DFT results

According to PBEsol, the (112̄0) surface of PbSiGe₂ (R3m) (6.3 Å thick layer) has an E_surf of 0.66 J/m2.

According to r²SCAN, Cs₂AgInCl₄F₂ (I4/mmm) (remark: doubtful) has a directionally averaged hole effective mass (harmonic mean) of 0.799 m0.

At the PBEsol level, ScAlO₃ (R3c) shows an elastic Debye temperature θ_D of 779.2 K.

According to SevenNet-l3i5 (machine-learned potential), BiSb5Ni6 (R32) has a formation enthalpy of -0.24 eV per atom.